Simulation summary

Ba$_3$Zn$_2$As$_4$ (#12) | r2SCAN | E$_{form}$ -1.05 eV per atom
AuPbSb (P63mc) | r²SCAN+rVV10 | ρ 10.82 g/cm^3 | energy above the convex hull of competing phases -2 meV atom⁻¹ | cohesive energy 3.30 eV per atom | total density of states (TDOS) at E$_F$ 0.22 per eV per atom
Tm$_2$ZnGa$_3$ (#156) | r2SCAN | ρ 8.86 g/cm^3 | energy above the convex hull of competing phases 21 meV atom⁻¹ | total density of states (TDOS) at E$_F$ 0.46 per eV per atom
ScOCl (R-3m) | rev-vdW-DF2 | volume 16.3 Å3/atom